Computed values

Within harmonic transition-state theory on r2SCAN+rVV10//rev-vdW-DF2, the reaction Ir(cod)(Cp)* → Ir(cyclo[CCH2CH2CHCHCH2CH2CH])(Cp)* + H* on Ir(211) precovered with 7.7 O per nm² (1.82 nm² cell, cod: 1,5-cyclooctadiene) (remark: the same calculation in rev-vdW-DF2 missed its lab check on clean surfaces' barriers; the barrier may be too high, as the path starts above the reactants' lowest state; the barrier may be too low, as DFT didn't follow the whole path; any barrier to entering the layer is left out; DFT didn't follow the whole path; may be too fast, as any rise to the separated fragments isn't counted) is found to have a log10 γ (reaction probability per gas-phase collision with the surface, no blocking by the layer, 300 °C) of 0.0. An O atom (neighbours Ga at 1.84 Å (which has 4 O), Ga at 1.91 Å (5 O), Ga at 1.98 Å (5 O)) in amorphous Ga-Zn oxide (Ga:Zn = 5:1) (defect-free, quenched sample 5, 1 eV broadening, energy scale calibrated to ZnO's measured peak) was studied in r2SCAN with a full core hole (remark: not checked against measurements; a learned potential made the glass), where its O K-edge absorption cross section at the 1st of 3 peaks equals 1.59 Mb, its O K-edge XAS peak cross-section (peak 2 of 3) equals 0.57 Mb and its σ_peak (O K-edge XAS, peak 3 of 3) equals 0.54 Mb. Within HSE06 hybrid DFT, a nearest-neighbor Ca_Hf–Cu_i pair in monoclinic hafnia (charge 0, spin 1/2, about C1 symmetry, nucleus: Cu with 4 O at 1.90 to 1.94 Å, 1 Ca at 2.52 Å and 1 Hf at 2.58 Å, part of the defect and with the most spin) (remark: transition-metal guests' couplings missed their lab check; much of the isotropic part may be the PAW potential's error; the orbital term is left out, and may be large) is found to have a Fermi contact contribution to the ⁶³Cu hyperfine coupling of -367 MHz. Within r2SCAN-D4/SMD//B3LYP-D4, Si-O bond breaking by H3PO4(aq) plus H3O⁺(aq) in SiO2 modeled as a Si(OSiH3)2(OH)-OH cluster (3 further explicit waters, etchant at 1 mol/L, its parts already together, an alternative to the lowest path found, associative path) (remark: this method missed its lab check) is found to have a Gibbs energy of activation at 25 °C taken as the largest increase from the reactants or any preceding minimum of 62.4 kJ mol⁻¹. Within HSE06 hybrid DFT, a nearest-neighbor N_O–Cu_i pair in α-aluminum oxide (charge +1, spin 1/2, about C1 symmetry, nucleus: Al with 5 O at 1.83 to 2.12 Å and 1 N at 1.88 Å, 2.8 Å from the atom with the most spin) is found to have an e²qQ/h of ²⁷Al of -8.57 MHz, an electric field gradient asymmetry parameter of 0.56, a local spin population from Voronoi analysis of 0.000 electrons, a PAW-sphere s spin population of the atom of -0.001 electrons and a spin-up minus spin-down p occupation in the atom's PAW sphere of -0.001 electrons. Within HSE06 hybrid DFT, the C-for-Si substitution in the near-interface region of the SiO2/4H-SiC(11-20) stack (2.1 Å into the amorphous SiO2 from interface 2, at a site bonded to 4 O) (remark: one site in one model; includes a wider rearrangement of the stack; its rebonding leaves an atom further out short of a bond; involves a charge that breaks a bond of the interface's own; not converged with the cell's size; its depth differs with its charge; this method missed its lab check; includes rebonding) is found to have a vertical -1 → -2 trap level referenced to the VBM of 4H-SiC of 2.87 eV, a reorganization energy in the final charge state, q = -1 → -2 of 0.58 eV and a ΔQ (-1/-2) of 12.6 amu^½ Å. Within RPBE//rev-vdW-DF2, the reaction SiH2SiH2* → 2 SiH2* on Ni-terminated δ-Ni2Si(100) (axes b < a < c) precovered with 2.9 PF3 per nm² (1.05 nm² cell) (remark: not checked against measurements; the layer rearranges into a higher form than its reference, and a lower one may exist) is found to have a surface reaction energy ΔE, each adsorbate in its own cell of 0.21 eV. Within binary-encounter-Bethe (BEB) theory on G0W0 levels//ωB97X-D3(BJ), gaseous AlH(OSiH3) (name: hydrido(siloxo)aluminium) (remark: this method missed its lab check) is found to have a σ_max (total electron-impact ionization) of 9.50 Å². Within HSE06 on r2SCAN geometries, an O atom (bonded to 1 In, 2 Ga and 1 Zn; 2.76 Å from the defect) at interstitial H (charge -1; as a hydroxyl; nearest metals Zn at 2.4 Å, Ga at 2.5 Å, Ga at 2.5 Å, Ga at 2.6 Å and Zn at 3.3 Å) in amorphous mixed oxide of indium, gallium and zinc in the atomic proportions 2:1:3 (remark: such values missed their lab check; a learned potential made the glass; metals trap two of the electrons, and in HSE06 such forms are almost never as stable as charge +1; includes a lasting rearrangement of the glass) is found to have a ¹⁷O C_Q of -4.21 MHz. The band of the wag of NH2 bonded to Hf and Si (mixed with the C-C stretch of CH3 bonded to C; N-C stretch of CH2 bonded to C and N; one mode per cell) at the reacting site after the step N-H* + Hf(NEtMe)4 → N-Hf(NEtMe)3* + HNEtMe on Si(100)-(2×1) surface made up of H–Si–Si–NH2 dimers with all NH2 groups on one side of the row (1.2 nm² cell) was studied in r2SCAN+rVV10 (remark: the product may have lower forms), where its harmonic vibrational frequency equals 879 1/cm. The band of the O-H stretch of hydrogen-bonded OH bonded to Si (one mode per cell) at the reacting site before the step O-MoOCl3* + H → O-MoOCl2* + HCl (earlier: MoOCl4 binds at O-H and loses Cl as HCl) on α-cristobalite SiO2(101) with 4.9 single silanols per nm² (1.6 nm² cell) was studied in r2SCAN+rVV10, where its average length of the stretching bonds equals 0.967 Å, its Cartesian harmonic force constant k coupling the two atoms along their bond equals 46.2 eV/Å² and its hydrogen-bonded H···Cl separation equals 2.28 Å. Rh_C in carbon (C) in Fd-3m, cubic (net spin 1 μB at charge 0 and 0 μB at charge -1) was studied in DD-r2SCAN (remark: the spin is unsure; other motions may carry the capture; the carrier changes its orbital on the way; such barriers missed their lab check, and real ones can be far lower), where its Marcus barrier for electron capture in charge state 0 equals 0.62 eV. Within ωB97X-D3(BJ), the gas-phase protolysis Sc(MeCp)3 + HCOOH → Sc(HCOO)(MeCp)2 + MeCpH (MeCpH: 1-methylcyclopentadiene) is found to have a distance between the newly bonded Sc and O atoms in the first product of 2.19 Å, a MBO of the newly formed Sc–O bond in product 1 of 1.06, a q_Sc (Hirshfeld, product 1) of 0.43 e, a new H–C bond length in the second product of 1.11 Å and a MBO of the newly formed H–C bond in product 2 of 0.92. The reaction Ti-O + HF → Ti-F + H-O of one molecule with one Ti-O bond in glassy SrTiO3 (at one 1.79 Å bond picked for a low transition state, with the attacked Ti bonded to 5 O, and the leaving O to 2 Ti and 1 Sr at angles of 106° and 157° to the bond) was studied in r2SCAN+rVV10 (remark: a learned potential made the glass), where its computed band gap E_g at Γ of the pristine host (no molecule present) equals 3.64 eV. Within LAK on r2SCAN geometries, an O atom (bonded to 3 In and 1 Ga; 3.47 Å from the defect) at an O vacancy holding one H (charge -1; as H on metal; the missing O was bonded to 4 In; nearest metals In at 1.7 Å, In at 2.3 Å, In at 2.4 Å, In at 2.7 Å and In at 3.2 Å) in amorphous In-Ga-O with In:Ga = 3:1 (remark: such values missed their lab check; a learned potential made the glass; it may ionize in a larger cell; metals trap two of the electrons, and in HSE06 such forms are almost never as stable as charge +1) is found to have a ¹⁷O C_Q of -1.87 MHz. An O atom (bonded to 3 In and 1 Ga; 2.99 Å from the defect) at an O vacancy (charge 0; the missing O was bonded to 4 In; nearest metals In at 1.7 Å, In at 1.9 Å, In at 2.3 Å, In at 2.4 Å and Ga at 3.5 Å) in amorphous In-Ga oxide (In:Ga = 2:1) was studied in LAK on r2SCAN geometries (remark: such values missed their lab check; a learned potential made the glass; it may ionize in a larger cell), where its ¹⁷O C_Q equals 3.41 MHz. Within harmonic transition-state theory on r2SCAN+rVV10//rev-vdW-DF2, the reaction Co(tmeda)Cl2* → Co(tmeda)Cl* + Cl* on Si-terminated CoSi2(111) precovered with 8.1 Cl per nm² (1.49 nm² cell, tmeda: tetramethylethylenediamine) (remark: the same calculation in rev-vdW-DF2 missed its lab check on clean surfaces' barriers; the barrier may be far too high, as the path may not begin at the reactant's lowest pose; the surface itself rearranges; only an estimate, as no saddle converged; may be too fast, as any rise to the separated fragments isn't counted) is found to have a log10 γ (reaction probability per gas-phase collision with the surface, no blocking by the layer, 300 °C) of -17.1. An In atom (with a share of the trapped electrons; neighbours O at 2.17 and 2.18 Å; nearest metal In at 3.08 Å; 2.49 Å from the defect) at an O vacancy holding one H (charge -1; as H on metal; the missing O was bonded to 2 In and 1 Ga; nearest metals Ga at 1.6 Å, In at 2.4 Å, In at 2.5 Å, Ga at 3.2 Å and Ga at 3.4 Å) in amorphous In-Ga-O with In:Ga = 1:2 was studied in r2SCAN meta-GGA (remark: such values missed their lab check, which had only other elements; a learned potential made the glass; metals trap two of the electrons, and in HSE06 such forms are almost never as stable as charge +1; includes a lasting rearrangement of the glass; the sign means little, as η is near 1), where its ¹¹⁵In NMR quadrupolar coupling parameter C_Q equals 396 MHz and its quadrupolar asymmetry parameter η_Q equals 0.83. Se_N in Al7BN8 in Cm, monoclinic (an ordered alloy, on the 2a site with 1 B + 3 Al neighbours at a mean 1.83 Å, in the growth that favours it most, with chemical potentials relative to the elements of -1.34 eV for Se and -2.75 eV for N) was studied in r2SCAN with HSE06 band edges (remark: a lower state may be missing; the host itself is unstable; the chemical potentials are unsure; not converged with the cell's size; not checked against measurements), where its formation energy in the +1 charge state with the Fermi level at the valence band maximum equals -0.42 eV and its midgap formation energy equals 2.13 eV. Mn_Hf in hafnium orthosilicate (HfSiO4) in I41/amd, tetragonal (charge -1, spin 2, about C2v symmetry, nucleus: O with 1 Si at 1.60 Å and 1 Hf at 2.01 Å, 2.58 Å from the atom with the most spin, mean of 2 alike) was studied in DD-PBE0 on HSE06 geometries, where its ¹⁷O A_iso equals -3.40 MHz, its ¹⁷O dipolar hyperfine coupling T (A∥ = a_iso + 2T) equals -1.35 MHz, its eQV_zz/h at the ¹⁷O nucleus equals -3.42 MHz and its local spin population from Voronoi analysis equals 0.021 electrons. Ti on In's site in InAl3P4 in P-43m (an ordered alloy, with the pure elements as reservoirs) was studied in rev-vdW-DF2 with HSE06 band edges (remark: not checked against measurements), where its midgap formation energy equals 0.04 eV and its ground-state defect charge for E_F − E_V = E_g/2 equals 1 e. one Zr atom on free-standing monolayer 1T-HfSe2 with one Se vacancy in the upper face was studied in HSE06+rVV10 on r2SCAN+rVV10 geometries (remark: the same calculation in r2SCAN+rVV10 missed its lab check; a site away from the opening is lower), where its binding energy at the most stable site, relative to the free atom (positive = bound) equals 5.24 eV and its energy change from an adatom on the pristine sheet to the most stable site equals -0.48 eV. Within r2SCAN on r2SCAN+rVV10 geometries, a freestanding (001)-oriented ZrO2 thin film 6 cation layers thick, cut from the ferroelectric orthorhombic Pca2_1 phase (polar axis c, 1×2 cell, with 2 × (OH⁻ added on the positive face and H⁺ added on the negative face), doped with 1 Sn for Zr per 53 Å² cell, dopants in the outermost cation layer at the polarization's negative face) (remark: the same calculation in r2SCAN+rVV10 missed its lab check) is found to have a segregation energy from the film's middle (negative if favorable) of -0.225 eV per Sn. Within RPBE//rev-vdW-DF2, CHC adsorbed on the ZrAl3(110) surface, D0₂₃ structure, Al-terminated (remark: the same calculation in rev-vdW-DF2 missed its lab check) is found to have a formation energy referenced to gas-phase CH4 and H2 of 3.70 eV.